Relaxed structures from a DFT study of S on C's site at the Si core of the 30° Shockley partial in SiC (F-43m)

They can include metastable forms and reference structures, such as a clean host or a free molecule. Learned potentials proposed many of the starting structures, and made any amorphous part.

The defect in the dipole's cell (C287SSi288, charge +3, net moment 1 μB), relaxed in r2SCAN:
576
Lattice="16.4965 -15.1155 0.7512 15.6266 15.1155 -0.6638 0 0 12.3218" pbc="T T T"
C 9.61 7.215 -0.27
Si 20.334 5.355 -0.165
C 20.32 7.227 -0.172
Si 11.411 7.837 -0.188
Si 22.09 7.863 -0.228
C 11.428 9.745 -0.167
C 16.851 2.197 -0.053
Si 13.27 2.821 -0.091
Si 18.607 2.837 -0.077
C 13.222 4.708 -0.142
C 18.57 4.716 -0.123
Si 15.002 5.335 -0.121
C 14.986 7.223 -0.132
Si 16.768 7.85 -0.128
C 16.772 9.737 -0.104
Si 13.235 10.367 -0.107
Si 18.552 10.362 -0.123
C 18.571 12.246 -0.072
Si 11.666 0.296 0.041
Si 16.925 0.314 0.032
C 13.278 12.266 -0.039
Si 15.088 12.9 -0.021
C 9.974 -0.366 0.115
Si 9.987 -2.255 0.228
Si 20.599 -2.176 0.182
C 22.498 -5.363 0.324
S 24.336 -2.744 0.31
Si 24.311 -4.983 0.409
Si 8.252 -4.815 0.366
C 8.273 -2.997 0.36
C 6.463 -5.393 0.453
Si 4.71 -2.236 0.547
Si 26.457 -2.085 0.703
C 4.737 -0.34 0.657
Si 3.052 0.316 0.742
C 31.684 -0.32 0.837
Si 29.941 0.329 0.891
C 3.237 2.208 0.912
C 26.343 -0.253 0.951
Si 5.059 2.811 0.974
Si 26.529 2.91 1.137
C 5.097 4.707 1.059
C 26.545 4.77 1.168
Si 6.903 5.295 1.194
C 7.368 -0.505 1.258
C 8.785 2.14 1.317
C 24.756 2.342 1.256
C 10.526 4.694 1.331
Si 22.991 5.396 1.288
C 22.983 7.256 1.294
Si 8.717 7.815 1.261
Si 10.566 2.799 1.385
Si 21.258 2.861 1.407
C 15.902 4.711 1.428
C 21.234 4.733 1.366
Si 12.315 5.325 1.382
Si 17.673 5.343 1.418
C 12.305 7.222 1.366
C 17.657 7.224 1.408
Si 14.097 7.847 1.406
Si 19.431 7.854 1.38
C 14.108 9.742 1.433
C 19.43 9.731 1.399
Si 15.9 10.368 1.448
C 23.087 -0.291 1.508
C 14.179 2.194 1.473
C 19.512 2.208 1.468
Si 15.946 2.827 1.475
C 15.939 12.26 1.509
Si 17.73 12.894 1.496
C 12.524 -0.327 1.619
C 17.84 -0.318 1.586
Si 9.001 0.263 1.571
Si 14.275 0.309 1.583
Si 19.581 0.33 1.559
Si 24.74 0.535 1.603
C 14.401 -12.897 1.688
Si 16.192 -12.268 1.669
C 16.231 -10.381 1.729
Si 18.018 -9.758 1.742
Si 16.214 -4.72 1.739
C 16.168 -2.835 1.688
Si 12.606 -2.211 1.706
Si 17.926 -2.201 1.686
Si 12.694 -9.729 1.778
C 12.69 -7.854 1.796
C 18.029 -7.865 1.765
Si 14.464 -7.229 1.765
Si 19.812 -7.248 1.804
C 14.444 -5.347 1.752
C 19.808 -5.349 1.783
Si 10.886 -4.734 1.815
Si 21.583 -4.732 1.849
C 10.854 -2.854 1.78
C 21.527 -2.828 1.777
Si 7.36 -2.306 1.84
C 23.414 -7.9 1.924
Si 9.135 -7.243 1.896
C 9.124 -5.38 1.909
C 25.23 -5.364 1.988
Si 5.577 -4.764 2.008
C 5.59 -2.894 2.037
Si 23.202 -2.078 2.007
Si 27.051 -4.752 2.117
Si 5.8 0.269 2.113
C 27.114 -2.843 2.227
Si 28.947 -2.21 2.284
C 2.192 -0.327 2.275
Si 0.451 0.318 2.324
C 29.045 -0.317 2.415
Si 27.333 0.356 2.518
C 5.989 2.149 2.505
C 27.385 2.238 2.645
Si 25.663 5.396 2.731
Si 7.817 2.732 2.782
Si 23.889 2.961 2.828
C 7.814 4.656 2.769
C 23.878 4.802 2.815
Si 9.609 5.299 2.847
C 9.614 7.212 2.819
C 22.161 2.24 2.947
C 13.219 4.705 2.94
Si 20.337 5.358 2.914
C 14.987 7.223 2.949
C 20.323 7.232 2.908
Si 11.411 7.84 2.897
Si 22.093 7.871 2.852
C 11.424 9.745 2.917
C 11.482 2.18 2.967
C 16.854 2.199 3.026
Si 13.263 2.816 2.992
Si 18.609 2.839 3.003
C 18.572 4.718 2.957
Si 15.001 5.334 2.96
Si 16.77 7.852 2.953
C 16.778 9.741 2.977
Si 13.23 10.364 2.978
Si 18.562 10.368 2.957
C 18.603 12.258 3.007
C 15.19 -0.321 3.129
C 20.483 -0.306 3.126
Si 11.582 0.298 3.133
Si 16.936 0.316 3.113
Si 22.202 0.37 3.066
C 13.281 12.259 3.059
Si 15.081 12.898 3.069
C 17.06 -12.903 3.198
Si 18.86 -12.277 3.211
C 13.509 -2.841 3.245
Si 15.264 -2.205 3.217
C 9.79 -0.346 3.216
Si 13.542 -12.252 3.251
C 13.569 -10.371 3.302
C 18.905 -10.385 3.283
Si 20.701 -9.772 3.34
Si 15.351 -9.745 3.28
C 15.354 -7.86 3.301
Si 11.803 -7.23 3.349
Si 17.133 -7.236 3.303
C 11.785 -5.357 3.34
C 17.117 -5.347 3.288
Si 13.549 -4.722 3.293
Si 18.89 -4.724 3.308
C 18.838 -2.834 3.253
Si 9.943 -2.221 3.313
Si 20.588 -2.191 3.287
C 10.032 -7.863 3.409
C 20.72 -7.869 3.356
Si 22.512 -7.258 3.438
C 22.519 -5.335 3.403
C 24.33 -2.751 3.431
C 6.456 -5.375 3.534
Si 8.217 -4.734 3.452
Si 24.307 -4.701 3.483
C 8.179 -2.819 3.452
Si 4.772 -2.244 3.623
Si 26.197 -2.171 3.748
C 4.948 -0.351 3.714
Si 3.152 0.302 3.805
C 31.665 -0.322 3.929
C 26.429 -0.309 4.039
Si 29.93 0.327 3.987
Si 24.783 0.535 3.973
C 3.262 2.197 3.986
Si 5.075 2.803 4.047
C 5.104 4.706 4.131
Si 26.545 2.918 4.221
C 26.552 4.776 4.249
C 24.785 2.344 4.343
Si 6.906 5.305 4.269
Si 8.708 7.857 4.326
C 8.751 2.122 4.417
C 10.519 4.686 4.414
C 21.232 4.737 4.447
Si 22.99 5.399 4.373
C 12.304 7.219 4.448
C 22.983 7.258 4.376
C 19.51 2.211 4.549
Si 10.552 2.786 4.473
Si 21.256 2.866 4.488
C 15.902 4.711 4.507
Si 12.311 5.322 4.464
Si 17.673 5.343 4.497
C 17.656 7.224 4.488
Si 14.096 7.845 4.487
Si 19.43 7.853 4.46
C 14.108 9.738 4.514
C 19.428 9.729 4.483
Si 15.9 10.367 4.527
C 23.204 -0.271 4.608
Si 14.278 0.309 4.645
Si 19.579 0.332 4.647
C 14.181 2.194 4.551
Si 15.946 2.827 4.553
C 15.943 12.258 4.587
Si 17.733 12.895 4.569
C 12.531 -0.33 4.666
C 17.837 -0.316 4.673
C 14.4 -12.898 4.771
Si 16.19 -12.266 4.751
C 16.231 -10.378 4.81
Si 18.018 -9.752 4.823
C 18.032 -7.861 4.846
Si 14.465 -7.228 4.847
C 14.445 -5.346 4.835
Si 16.214 -4.719 4.821
C 10.854 -2.859 4.835
C 16.165 -2.834 4.772
C 21.57 -2.809 4.846
Si 12.605 -2.214 4.772
Si 17.923 -2.2 4.77
Si 8.929 0.256 4.823
Si 12.698 -9.726 4.86
C 12.692 -7.852 4.879
Si 19.817 -7.241 4.883
C 19.812 -5.342 4.863
Si 10.887 -4.736 4.882
Si 21.594 -4.713 4.916
Si 23.354 -2.144 4.902
C 23.416 -7.891 5
Si 9.136 -7.244 4.957
C 9.125 -5.383 4.954
C 25.22 -5.333 5.046
Si 5.574 -4.768 5.101
C 5.578 -2.903 5.15
Si 7.338 -2.298 5.102
Si 27.029 -4.737 5.2
C 27.067 -2.837 5.282
C 2.206 -0.324 5.321
Si 28.895 -2.209 5.354
Si 0.46 0.317 5.383
Si 5.722 0.287 5.367
C 29.017 -0.315 5.512
Si 27.283 0.35 5.587
C 5.957 2.175 5.603
C 7.341 -0.492 5.682
C 27.385 2.234 5.727
C 7.808 4.668 5.849
Si 25.659 5.4 5.809
Si 7.798 2.75 5.872
Si 23.891 2.924 5.887
C 23.883 4.78 5.893
Si 9.605 5.31 5.923
C 9.609 7.225 5.889
Si 22.09 7.864 5.933
C 11.5 2.181 6.045
C 22.162 2.237 6.02
C 13.223 4.708 6.02
C 18.57 4.718 6.038
Si 15.002 5.335 6.04
Si 20.333 5.358 5.994
C 14.987 7.222 6.03
C 20.32 7.229 5.989
Si 11.407 7.845 5.974
Si 16.768 7.85 6.033
C 11.423 9.748 5.995
Si 18.552 10.362 6.038
Si 22.249 0.37 6.103
C 16.849 2.199 6.107
Si 13.27 2.821 6.07
Si 18.605 2.84 6.081
C 16.773 9.735 6.058
Si 13.226 10.366 6.055
C 18.573 12.246 6.09
C 13.27 12.261 6.125
Si 15.079 12.898 6.143
C 15.171 -0.319 6.211
C 20.512 -0.301 6.194
Si 11.666 0.296 6.201
Si 16.924 0.316 6.192
C 17.066 -12.904 6.274
Si 13.541 -12.256 6.333
Si 18.865 -12.277 6.286
C 13.496 -2.837 6.326
C 18.852 -2.828 6.327
Si 15.254 -2.204 6.296
Si 20.616 -2.186 6.336
C 9.974 -0.366 6.275
C 13.57 -10.373 6.383
C 18.908 -10.385 6.358
Si 20.704 -9.774 6.415
Si 15.351 -9.745 6.361
C 15.356 -7.86 6.382
C 20.722 -7.87 6.435
Si 11.798 -7.226 6.429
Si 17.135 -7.235 6.382
C 11.776 -5.35 6.422
C 17.12 -5.346 6.368
Si 13.544 -4.719 6.374
Si 18.895 -4.72 6.384
Si 9.987 -2.254 6.389
C 10.023 -7.85 6.49
Si 22.513 -7.253 6.512
C 22.519 -5.335 6.48
Si 8.253 -4.815 6.526
Si 24.311 -4.698 6.549
C 8.273 -2.996 6.521
C 24.326 -2.763 6.489
C 6.463 -5.392 6.614
Si 4.711 -2.236 6.708
Si 26.159 -2.187 6.806
C 4.738 -0.34 6.819
Si 3.054 0.317 6.904
C 31.685 -0.321 7.004
C 26.312 -0.291 7.086
Si 29.941 0.324 7.053
C 3.239 2.209 7.074
Si 5.061 2.814 7.135
C 5.098 4.71 7.219
Si 26.543 2.913 7.289
C 26.547 4.771 7.326
C 7.369 -0.505 7.419
C 24.765 2.341 7.422
Si 6.904 5.306 7.351
Si 22.99 5.397 7.447
Si 8.708 7.856 7.4
C 8.786 2.141 7.477
Si 10.566 2.8 7.544
C 10.527 4.695 7.487
C 21.232 4.737 7.525
Si 12.315 5.327 7.542
C 12.305 7.224 7.526
C 22.984 7.256 7.457
Si 19.431 7.854 7.541
Si 24.756 0.535 7.596
C 14.179 2.194 7.634
C 19.51 2.211 7.625
Si 15.945 2.827 7.635
Si 21.253 2.868 7.557
C 15.902 4.711 7.589
Si 17.673 5.343 7.578
C 17.657 7.224 7.569
Si 14.096 7.847 7.566
C 14.107 9.74 7.592
C 19.431 9.731 7.56
Si 15.899 10.367 7.608
C 17.839 -0.316 7.744
C 23.127 -0.29 7.687
Si 9.001 0.263 7.731
Si 14.274 0.309 7.744
Si 19.58 0.333 7.708
C 15.94 12.258 7.667
Si 17.729 12.894 7.656
Si 16.194 -12.269 7.83
C 16.165 -2.834 7.847
Si 17.922 -2.2 7.837
C 12.523 -0.327 7.78
C 14.405 -12.9 7.851
C 16.232 -10.38 7.891
Si 18.02 -9.756 7.902
Si 12.696 -9.728 7.937
C 18.032 -7.864 7.926
Si 14.465 -7.229 7.925
C 14.444 -5.347 7.913
C 19.809 -5.346 7.942
Si 16.213 -4.72 7.898
C 10.854 -2.854 7.941
C 21.554 -2.816 7.92
Si 12.605 -2.211 7.867
Si 23.327 -2.165 7.913
C 12.691 -7.854 7.956
Si 19.816 -7.244 7.961
Si 10.886 -4.733 7.976
Si 21.588 -4.72 7.985
Si 7.36 -2.306 8.001
C 23.415 -7.891 8.081
Si 9.135 -7.242 8.056
C 9.124 -5.379 8.069
C 25.219 -5.334 8.128
Si 5.577 -4.763 8.169
C 5.591 -2.894 8.198
Si 27.028 -4.736 8.273
Si 5.8 0.269 8.274
C 27.062 -2.832 8.351
Si 28.894 -2.216 8.419
C 2.192 -0.327 8.437
Si 0.452 0.317 8.484
C 29.021 -0.32 8.57
Si 27.306 0.35 8.644
C 5.99 2.15 8.665
C 27.382 2.233 8.801
Si 7.817 2.733 8.941
C 7.814 4.656 8.927
Si 25.663 5.396 8.888
Si 23.874 2.959 8.98
C 23.879 4.796 8.974
Si 9.609 5.299 8.999
C 9.614 7.213 8.961
Si 22.093 7.871 9.013
C 11.482 2.18 9.127
C 22.151 2.247 9.097
C 13.219 4.705 9.1
C 18.572 4.718 9.118
Si 15.001 5.334 9.121
Si 20.336 5.358 9.075
C 14.987 7.223 9.11
C 20.323 7.232 9.07
Si 11.409 7.843 9.052
Si 16.77 7.852 9.114
C 16.778 9.74 9.137
C 11.42 9.751 9.075
Si 13.227 10.365 9.132
Si 18.562 10.367 9.118
Si 22.185 0.386 9.181
C 16.853 2.199 9.186
Si 13.263 2.816 9.152
Si 18.608 2.839 9.161
C 13.272 12.262 9.196
C 18.603 12.258 9.167
Si 15.076 12.898 9.218
C 15.188 -0.321 9.289
C 20.479 -0.303 9.275
Si 11.582 0.298 9.294
Si 16.934 0.316 9.27
C 17.061 -12.904 9.36
Si 13.542 -12.254 9.408
Si 18.861 -12.278 9.372
C 18.905 -10.385 9.444
Si 15.35 -9.745 9.44
C 17.117 -5.348 9.449
C 13.508 -2.841 9.406
C 18.833 -2.834 9.403
Si 15.263 -2.205 9.376
Si 20.576 -2.187 9.39
C 9.79 -0.346 9.376
C 13.568 -10.372 9.462
Si 20.701 -9.773 9.499
C 15.354 -7.86 9.462
C 20.719 -7.869 9.517
Si 11.802 -7.231 9.509
Si 17.133 -7.237 9.462
C 11.785 -5.358 9.501
Si 13.549 -4.722 9.454
Si 18.89 -4.725 9.462
C 24.321 -2.758 9.545
Si 9.943 -2.222 9.474
C 10.031 -7.864 9.569
Si 22.511 -7.26 9.59
C 22.516 -5.337 9.559
Si 8.217 -4.734 9.613
Si 24.302 -4.708 9.618
C 8.179 -2.819 9.613
C 6.456 -5.375 9.695
Si 4.772 -2.245 9.784
Si 26.179 -2.181 9.877
C 4.949 -0.351 9.874
Si 3.152 0.301 9.966
C 31.656 -0.322 10.085
Si 29.92 0.329 10.135
C 3.261 2.195 10.147
C 26.371 -0.303 10.169
Si 24.752 0.545 10.231
Si 5.074 2.8 10.208
C 5.103 4.702 10.292
Si 26.545 2.92 10.371
C 26.547 4.774 10.408
Si 6.905 5.295 10.427
C 24.774 2.337 10.498
Si 22.989 5.397 10.535
C 22.983 7.255 10.535
Si 8.718 7.817 10.47
C 8.751 2.121 10.577
Si 10.552 2.785 10.632
Si 21.251 2.864 10.65
C 10.518 4.685 10.572
C 21.232 4.734 10.608
Si 12.311 5.321 10.623
C 12.303 7.219 10.605
C 17.656 7.223 10.65
Si 14.096 7.845 10.646
Si 19.43 7.852 10.622
C 19.428 9.728 10.644
C 23.156 -0.234 10.741
C 14.181 2.194 10.712
C 19.507 2.209 10.708
Si 15.947 2.826 10.714
C 15.902 4.71 10.668
Si 17.673 5.342 10.658
C 14.108 9.74 10.671
Si 15.901 10.368 10.686
C 15.94 12.259 10.741
Si 17.732 12.895 10.727
Si 23.178 -2.064 10.771
C 12.531 -0.33 10.827
C 17.833 -0.318 10.829
Si 14.278 0.308 10.805
Si 19.57 0.331 10.801
C 14.396 -12.897 10.931
Si 16.188 -12.267 10.911
C 16.166 -2.835 10.932
Si 12.606 -2.214 10.934
Si 17.923 -2.201 10.926
C 16.229 -10.379 10.971
Si 18.016 -9.755 10.983
Si 12.697 -9.726 11.019
C 12.691 -7.853 11.039
C 18.029 -7.862 11.006
Si 14.465 -7.229 11.007
Si 19.813 -7.247 11.041
C 14.444 -5.347 10.996
C 19.81 -5.345 11.025
Si 10.887 -4.737 11.043
Si 16.213 -4.72 10.981
C 10.855 -2.86 10.996
C 21.522 -2.815 10.986
Si 8.929 0.255 10.983
Si 9.135 -7.246 11.118
C 9.125 -5.384 11.115
Si 21.586 -4.729 11.058
C 23.414 -7.9 11.159
C 25.228 -5.361 11.196
Si 5.574 -4.768 11.262
C 5.578 -2.903 11.31
Si 7.338 -2.299 11.263
Si 27.044 -4.744 11.362
C 27.085 -2.825 11.433
Si 28.928 -2.206 11.492
C 2.203 -0.324 11.48
Si 0.458 0.318 11.539
Si 5.722 0.285 11.527
C 29 -0.31 11.661
Si 27.272 0.383 11.744
C 7.341 -0.493 11.843
C 5.956 2.173 11.764
C 27.377 2.249 11.884
Si 7.798 2.745 12.033
C 7.807 4.663 12.01
Si 25.657 5.397 11.972
Si 23.882 2.92 12.066
C 23.88 4.778 12.051
Si 9.607 5.299 12.085
C 11.499 2.181 12.206
C 22.155 2.229 12.182
C 20.491 -0.301 12.349
Si 22.218 0.362 12.286
C 17.063 -12.905 12.433
Si 18.863 -12.281 12.446
C 15.172 -0.32 12.372
Si 13.54 -12.251 12.492
C 13.568 -10.371 12.543
C 18.904 -10.389 12.518
Si 15.35 -9.745 12.522
C 15.355 -7.86 12.543
Si 17.133 -7.236 12.544
C 17.12 -5.347 12.529
Si 13.544 -4.72 12.535
Si 18.893 -4.723 12.547
C 13.498 -2.837 12.487
C 18.85 -2.832 12.49
Si 15.256 -2.205 12.458
Si 20.699 -9.786 12.576
C 20.71 -7.882 12.596
Si 11.797 -7.227 12.591
C 11.775 -5.351 12.583
C 10.022 -7.853 12.65
Si 22.496 -7.297 12.675
